Computed values

compound & system & theory & remark & result \\
\hline
atomic O adsorbed on Si/Ti-terminated C54-TiSi2(131) (axes a < b < c) & - & rev-vdW-DF2 & - & shortest bond from adsorbate O to surface Si 1.70 Å; shortest bond from adsorbate O to surface Ti 2.04 Å \\
Si-precovered Ru(0001) slab (15.7 Si atoms/nm²) with adsorbed Ru(acac)3 & 1.59 nm² cell, acac: acetylacetonate & rev-vdW-DF2 & the search may have missed a lower arrangement of the layer & shortest bond from adsorbate O to surface Si 1.76 Å \\